AM05 gives CaBi₂ZrO₆ (R3) (under an applied pressure of 6 GPa) an average ε∞ of 5.797, a zero-frequency electronic refractive index (directional average) of 2.408 and a birefringence Δn (ne − no) of -0.092.